Compound	Space group	System	Theory	net μ_spin per cell [μ_B]	Largest single-site spin moment (m_max) [μ_B]
CdCl₆Cs₂Sr	Fm3̄m, #225	V_Cs⁰, periodic cell with 30 atoms	mBEEF	0.998	0.064